First-principles data

formula & system & functional & remark & migration barrier (across [10-1]) [eV] & activation energy of diffusion, formation plus migration (across [10-1], stoichiometric crystal at 300 °C) [eV] & migration barrier counted from the lowest metastable state on its path (across [10-1]) [eV] \\
\hline
the Hf vacancy on Al/Hf-terminated CrB-type HfAl(111) & ideal cut, lowest-energy termination & RPBE & the same calculation in r2SCAN missed its lab check on pure metals' adatoms; its lowest form is Al vacancy plus Al on Hf's site; a lower path may exist & 1.75 & 2.50 & 1.61 \\